Calculated properties

amorphous gallium-zinc oxide (1:5 Ga:Zn), O atom (neighbours Ga at 1.85 Å (which has 4 O), Zn at 1.91 Å (4 O), Zn at 2.04 Å (4 O), Zn at 2.09 Å (4 O)), melt-quench model no. 5, without defects, 1 eV smearing, energy calibration from the experimental ZnO peak position / r2SCAN with a full core hole (remark: not checked against measurements; a learned potential made the glass) / peak cross-section of the O K-edge absorption (1st of 2 peaks): 1.11 Mb / peak cross-section of the O K-edge absorption (2nd of 2 peaks): 1.09 Mb